Calculated properties

According to MACE-MPA-0 (machine-learned potential), rhombohedral Ca4NiSe5 (calcium nickel selenide) in R-3m, No. 166 has a Hill-averaged shear modulus G_H of 21.44 GPa, a VRH Young's modulus of 56.36 GPa, a single-crystal elastic constant C11 of 73.78 GPa, a single-crystal elastic constant C12 of 45.46 GPa, a single-crystal elastic constant C13 of 33.04 GPa and a single-crystal elastic constant C33 of 84.56 GPa.
At the DFT-r2SCAN level, tetragonal CdAl2Te4 (cadmium aluminum telluride) in P-42m, No. 111 shows a single-crystal elastic constant C33 of 45.76 GPa, a single-crystal elastic constant C44 of 20.51 GPa, a Poisson's ratio from the Hill-averaged bulk and shear moduli of 0.281, a polycrystalline longitudinal elastic wave velocity v_l of 3.427 km/s, a transverse wave speed c_T in a polycrystalline solid of 1.890 km/s and an elastic-constant Debye temperature T_D of 195.7 K.
According to DFT-PBEsol, rutile MgF2 in P42/mnm (+2% biaxial strain in the (110) plane) has a static relative permittivity of 6. Experimentally, unstrained MgF2 (P42/mnm) has a static permittivity of 5.1 (hundreds of MHz to tens of GHz).
According to HLE17, trigonal Mg5ZnSe3Te3 in P3m1, No. 156 (+1.5% biaxial strain in the (11-20) plane, other dimensions held) has an average electron effective mass of 0.23 m₀.
According to DFT-PBEsol, cubic intermetallic MgTaRu2 in Fm-3m, No. 225 has a 589 nm reflectivity of 52.20 %, a refractive index at a wavelength of 589 nm of 3.980, an optical constant k at λ = 589 nm of 2.917, a refractive index at a wavelength of 193 nm of 1.188 and an optical constant k at λ = 193 nm of 2.662.
At the DFT-r2SCAN level, Mo3MnSn2C2 in P3m1 (on the lattice of Mo3MnGa2C2) shows an average nearest-neighbor distance ⟨d_NN⟩ of 2.218 angstrom and a mean radius of the first coordination shell around the tin site of 2.956 angstrom.
At the DFT-r2SCAN level, rhombohedral CaZrO3 (calcium zirconium oxide) in R-3c, No. 167 (on the lattice of SrZrO3) shows a calculated lowest direct band-gap energy E_dir of 4.200 eV.
According to DFT-HSE06, triclinic Y3CuSe6 (yttrium copper selenide) in P-1, No. 2 (+1% uniaxial strain along [001]) (remark: doubtful) has a calculated lowest direct band-gap energy E_dir of 0.527 eV.
At the DFT-r2SCAN level, monoclinic Hf2IrPdSi2 (hafnium iridium palladium silicide) in P2_1/m, No. 11 shows a near-Fermi-level density of states (DOS, window half-width ≈ 0.4 eV) of 0.487 states/eV per atom and a total energy with respect to the P21/c-ordered phase of 9.957 meV per atom.
According to DFT (LDA), hexagonal intermetallic Au2Pb3 in P6_3/mmc, No. 194 (+1% biaxial strain in the (0001) plane, other dimensions held) has a near-Fermi-level density of states (DOS, window half-width ≈ 0.2 eV) of 0.507 states/eV per atom.
According to DFT-PBEsol, L21 ZrCo2Ga (+2% biaxial strain in the (001) plane, other dimensions held) has a magnetization M of 0.2 μB per atom.
At the DFT-HSE06 level, triclinic intermetallic FeMn3Ni3 in P1, No. 1 (on the lattice of FeMn3Pd3) shows a magnetization M of 0.2 μB per atom.